Simulation summary

Within PBEsol, CrMoB₄ (Immm, no. 71) is found to have an average distance d_avg from Cr to the 12 nearest atoms of 2.331 Å.